First-principles data

PBEsol run on V2NP (P63/mmc) finished: c33 = 404.4 GPa, c44 = 167.2 GPa, ν_VRH = 0.279, longitudinal wave velocity of the polycrystalline aggregate = 8.539 km/s, speed of sound (shear waves, polycrystal) = 4.730 km/s, Debye characteristic temperature from elastic data = 712.9 K
HSE12s run on CdAg (I41/amd) (remark: doubtful) finished: mean Fermi velocity ⟨v_F⟩ = 13.96 10⁵ m/s
r2SCAN run on RhAsSe (Pca2₁) finished: heat of formation = -0.68 eV atom⁻¹
mBEEF run on Ti₆O (P3̄1m) finished: DOS within ~0.2 eV of E_F = 0.681 states/eV per atom
r2SCAN run on HfIrCu (Cmcm), -1.6% isotropic strain within the (010) plane (remark: without LO-TO splitting) finished: highest-frequency Γ mode without LO–TO splitting = 250 cm⁻¹
optB88-vdW run on ZrAuGe₂ (P4/mmm) finished: volume = 18.7 A^3/atom
vdW-DF3-opt1 run on LaCu₄In (F4̄3m) finished: bulk elastic modulus = 106 GPa
PBEsol+DMFT run on KRhS₂ (R3̄m) finished: largest persistent d-electron local moment in the paramagnet = 0.009 Bohr magnetons, max. instantaneous d moment = 1.150 Bohr magnetons